First-principles data

Crystal	Space group	System	Method	Result
brownmillerite Sr2In2O5	Ima2	-	derived from HSE06, and from the study of doping limits (r2SCAN, against HSE06's band edges)	energy difference between the n-type and p-type doping limits 2.60 eV
triclinic Bi8In4CrNb3O28	P1	(010) slab	r2SCAN	surface energy 0.72 J/m²